{"formula": "ZrO2:(La,F) in the polar Pca2₁ phase, 12.5% cation-site La and 6.25% anion-site F", "case": "stress-free, one quasi-random Zr28La4O60F4 cell", "xc": "r2SCAN+rVV10", "remark": "not checked against measurements", "cell parameter a [Å]": 5.343, "b-axis length [Å]": 5.138, "c-axis length [Å]": 5.191}
{"formula": "tetragonal LuRh4B4", "sg": "P4_2/nmc, tetragonal", "xc": "DFT (r2SCAN)", "unit-cell edge length a [Å]": 5.289, "unit cell dimension c [Å]": 7.370, "lab value": "a = 5.294, c = 7.359 Å (CeCo4B4 type)"}
{"formula": "Pca2_1 HfO2:Sn with 3.12% Sn on the cation sublattice and 1.56% uncompensated O vacancies on the O sublattice", "case": "stress-free, one quasi-random Hf31SnO63 cell", "xc": "DFT (r2SCAN)", "remark": "not checked against measurements", "cell parameter a [Å]": 5.258, "b-axis length [Å]": 5.023, "c-axis length [Å]": 5.069}
{"formula": "Be and Sn co-doped wurtzite GaN (25% and 25% of cation sites, respectively)", "case": "stress-free, one quasi-random Ga24Be12Sn12N48 cell", "xc": "DFT-LDA", "remark": "not checked against measurements", "cell parameter a [Å]": 3.149, "c-axis length [Å]": 5.102}
{"formula": "the 180° domain wall on (21-30) in wurtzite Al0.954B0.046N", "case": "an IDB* with a kink every 2½ cells, whose step moves those kinks, one random arrangement of 216 sites", "xc": "r2SCAN+rVV10", "monodomain lattice parameter a [Å]": 3.080, "lattice parameter c of a single domain [Å]": 4.937}
{"formula": "wurtzite-type ZnO with manganese substituted on 8.33% of the cation sites", "case": "stress-free, one quasi-random Zn44Mn4O48 cell", "xc": "r2SCAN+rVV10", "remark": "not checked against measurements", "cell parameter a [Å]": 3.236, "c-axis length [Å]": 5.211}
{"formula": "layered hexagonal (held flat) AlN with Gd on 16.7% of the cation sites", "case": "clamped to the wurtzite phase's (0001) plane at -1% biaxial strain, one quasi-random Al40Gd8N48 cell", "xc": "DFT (PBEsol)", "remark": "not checked against measurements", "cell parameter a [Å]": 3.202, "c-axis length [Å]": 4.810}
{"formula": "Pca2₁ Hf0.5Zr0.5O2 with 6.25% Dy on cation sites, compensated by vacancies on 1.56% of O sites", "case": "stress-free, one quasi-random Hf15Zr15Dy2O63 cell", "xc": "DFT (r2SCAN)", "remark": "not checked against measurements", "cell parameter a [Å]": 5.281, "b-axis length [Å]": 5.068, "c-axis length [Å]": 5.107}
{"formula": "zinc blende AlN with Zn on 8.33% of the cation sites and Zr on 8.33% of the cation sites", "case": "stress-free, one quasi-random Al40Zn4Zr4N48 cell", "xc": "DFT-LDA", "remark": "not checked against measurements", "cell parameter a [Å]": 4.406}
{"formula": "rutile polymorph of TiO2", "case": "(111) film at -3% biaxial strain, space group Cm, the ideal rutile cell's axes a ≤ b", "xc": "r2SCAN+rVV10", "remark": "not checked against measurements", "lattice parameter along the a axis [Å]": 4.486, "cell length b [Å]": 4.486, "cell length c [Å]": 2.963, "cell volume divided by the number of formula units [Å³]": 29.78, "max. cell-angle deviation from 90° [degrees]": 2.0}
{"formula": "polar orthorhombic (Pca21) ZrO2 with Ga on 12.5% of the cation sites and compensating vacancies on 3.12% of the O sites", "case": "stress-free, one quasi-random Zr28Ga4O62 cell", "xc": "DFT-LDA", "remark": "not checked against measurements; the polar phase is strongly distorted", "cell parameter a [Å]": 5.191, "b-axis length [Å]": 5.002, "c-axis length [Å]": 5.030}
{"formula": "TiO2 anatase", "case": "(001) film strained 50% of the way to the lattice of CaRuO3, space group I41/amd, the ideal anatase cell's axes a ≤ b", "xc": "r2SCAN+rVV10", "remark": "not checked against measurements", "lattice parameter along the a axis [Å]": 3.796, "cell length b [Å]": 3.796, "cell length c [Å]": 9.453, "cell volume divided by the number of formula units [Å³]": 34.05}
{"formula": "orthorhombic molybdenum mononitride", "sg": "Pnma, orthorhombic", "case": "axes b < c < a", "xc": "DFT (r2SCAN)", "unit-cell edge length a [Å]": 5.619, "b-axis length [Å]": 2.854, "unit cell dimension c [Å]": 5.016}
{"formula": "perovskite-phase LaScO3", "case": "(110) film at -2% biaxial strain, space group Pnma, pseudocubic axes a ≤ b", "xc": "DFT (PBEsol)", "remark": "not checked against measurements", "lattice parameter along the a axis [Å]": 4.038, "cell length b [Å]": 4.038, "cell length c [Å]": 3.947, "cell volume divided by the number of formula units [Å³]": 64.29, "mean metal–anion–metal bridging angle between octahedra [degrees]": 147.9, "max. cell-angle deviation from 90° [degrees]": 2.6}
{"formula": "zinc blende ZnO with Be on 33.3% of the cation sites", "case": "stress-free, one quasi-random Zn32Be16O48 cell", "xc": "DFT (r2SCAN)", "remark": "not checked against measurements", "cell parameter a [Å]": 4.294}
{"formula": "wurtzite-type Al0.75Sc0.25N with gallium substituted on 33.3% of the cation sites", "case": "stress-free, one quasi-random Al20Ga16Sc12N48 cell", "xc": "DFT-LDA", "cell parameter a [Å]": 3.215, "c-axis length [Å]": 5.051}
{"formula": "rutile TiO2 with 2 Ti replaced by Al and 1 oxygen vacancy in a supercell of 8 formula units", "case": "lowest arrangement found, (110) film at -1% biaxial strain, space group Cm, the ideal rutile cell's axes a ≤ b", "xc": "DFT (PBEsol)", "remark": "not checked against measurements", "lattice parameter along the a axis [Å]": 4.544, "cell length b [Å]": 4.544, "cell length c [Å]": 2.919, "cell volume divided by the number of formula units [Å³]": 30.09, "max. cell-angle deviation from 90° [degrees]": 2.9}
{"formula": "Pca2₁ HfO2 with 6.25% Y on cation sites, compensated by vacancies on 1.56% of O sites", "case": "(001) film at +1% biaxial strain, one quasi-random Hf30Y2O63 cell", "xc": "r2SCAN+rVV10", "remark": "not checked against measurements", "cell parameter a [Å]": 5.297, "b-axis length [Å]": 5.085, "c-axis length [Å]": 5.042}
{"formula": "Ca and Hf co-doped wurtzite AlN (16.7% and 16.7% of cation sites, respectively)", "case": "(0001) film at -1% biaxial strain, one quasi-random Al32Ca8Hf8N48 cell", "xc": "r2SCAN+rVV10", "remark": "not checked against measurements", "cell parameter a [Å]": 3.265, "c-axis length [Å]": 5.193}
{"formula": "Pca2₁ ZrO2 with 6.25% Sr on cation sites, compensated by vacancies on 3.12% of O sites", "case": "(001) film at +2% biaxial strain, one quasi-random Zr30Sr2O62 cell", "xc": "DFT (PBEsol)", "remark": "not checked against measurements", "cell parameter a [Å]": 5.384, "b-axis length [Å]": 5.158, "c-axis length [Å]": 5.060}
{"formula": "B1-phase Al0.83Sc0.17N with Ga occupying 8.33% of cation sites", "case": "stress-free, one quasi-random Al36Sc8Ga4N48 cell", "xc": "DFT (r2SCAN)", "cell parameter a [Å]": 4.147}
{"formula": "Pca2₁ Hf0.5Zr0.5O2 with 12.5% La on cation sites, compensated by vacancies on 3.12% of O sites", "case": "(111) film at 0% biaxial strain, one quasi-random Hf14Zr14La4O62 cell", "xc": "DFT (r2SCAN)", "remark": "not checked against measurements", "cell parameter a [Å]": 5.295, "b-axis length [Å]": 5.140, "c-axis length [Å]": 5.182}
{"formula": "B1-phase AlN with Lu occupying 50% of cation sites", "case": "stress-free, one quasi-random Al24Lu24N48 cell", "xc": "r2SCAN+rVV10", "remark": "not checked against measurements", "cell parameter a [Å]": 4.460}
{"formula": "Ca and Ge co-doped wurtzite AlN (12.5% and 12.5% of cation sites, respectively)", "case": "stress-free, one quasi-random Al36Ca6Ge6N48 cell", "xc": "hybrid DFT (HSE06)", "remark": "not checked against measurements", "cell parameter a [Å]": 3.191, "c-axis length [Å]": 5.088}
{"formula": "anatase-phase TiO2 with 1 Ti replaced by Al and 1 O replaced by F in a cell of 16 formula units", "case": "lowest arrangement found, stress-free, space group Pm, the ideal anatase cell's axes a ≤ b", "xc": "r2SCAN+rVV10", "remark": "not checked against measurements", "lattice parameter along the a axis [Å]": 3.768, "cell length b [Å]": 3.771, "cell length c [Å]": 9.502, "cell volume divided by the number of formula units [Å³]": 33.75}
{"formula": "ZrO2:Ti (Pca2₁, Ti on 6.25% of cation sites)", "case": "(001) film at +3% biaxial strain, one quasi-random Zr30Ti2O64 cell", "xc": "DFT-LDA", "remark": "not checked against measurements", "cell parameter a [Å]": 5.357, "b-axis length [Å]": 5.145, "c-axis length [Å]": 4.932}
{"formula": "wurtzite-type ZnO with cadmium substituted on 4.17% of the cation sites", "case": "stress-free, one quasi-random Zn46Cd2O48 cell", "xc": "hybrid DFT (HSE06)", "remark": "not checked against measurements", "cell parameter a [Å]": 3.264, "c-axis length [Å]": 5.241}
{"formula": "h-BN-like Al0.67Sc0.33N with 16.7% Y substitution on the cation sublattice, layers constrained to be planar", "case": "stress-free, one quasi-random Al24Sc16Y8N48 cell", "xc": "DFT (PBEsol)", "remark": "not checked against measurements", "cell parameter a [Å]": 3.539, "c-axis length [Å]": 4.457}
{"formula": "layered hexagonal (held flat) AlN with In on 8.33% of the cation sites", "case": "clamped to the wurtzite phase's (0001) plane at +2% biaxial strain, one quasi-random Al44In4N48 cell", "xc": "r2SCAN+rVV10", "remark": "not checked against measurements", "cell parameter a [Å]": 3.201, "c-axis length [Å]": 4.409}
{"formula": "wurtzite-type BeO with zinc substituted on 4.17% of the cation sites", "case": "stress-free, one quasi-random Be46Zn2O48 cell", "xc": "hybrid DFT (HSE06)", "remark": "not checked against measurements", "cell parameter a [Å]": 2.709, "c-axis length [Å]": 4.397}
{"formula": "Pca2₁ ZrO2 with 6.25% Cr on cation sites, compensated by vacancies on 1.56% of O sites", "case": "stress-free, one quasi-random Zr30Cr2O63 cell", "xc": "DFT (PBEsol)", "remark": "not checked against measurements", "cell parameter a [Å]": 5.246, "b-axis length [Å]": 5.041, "c-axis length [Å]": 5.054}
{"formula": "Zn and W co-doped wurtzite GaN (6.25% and 2.08% of cation sites, respectively)", "case": "stress-free, one quasi-random Ga44Zn3WN48 cell", "xc": "DFT-LDA", "remark": "not checked against measurements", "cell parameter a [Å]": 3.164, "c-axis length [Å]": 5.148}